First-principles data

wurtzite cadmium telluride by DFT-PBE -> unit-cell parameter a 4.675 angstrom, c-axis lattice parameter 7.665 angstrom, crystal density 5.494 g/cm³, average nearest-neighbor distance ⟨d_NN⟩ 2.865 angstrom, minimum nearest-neighbour distance 2.865 angstrom; vs expt.: a = 4.58, c = 7.5 Å (wurtzite), density = 5.9 g/cm³ (wurtzite, 300 K)